Computed values

r²SCAN gives an O1-lithium titanium disulfide(01-12) slab a surface energy γ of 0.54 J/m^2. r2SCAN+rVV10 gives a tetragonal Cd1 Ga2 P4 Sn1(211) slab (space group I-42m) a surface energy γ of 0.98 J/m^2. r²SCAN predicts that a hexagonal C3 Mo1 Ti2(10-11) slab (space group P6_3/mmc) has a surface energy γ of 2.78 J/m^2. r²SCAN predicts that an orthorhombic Cl2 F2 Ra1 Zn1(010) slab (space group Cmc2_1) has a surface energy γ of 0.19 J/m^2.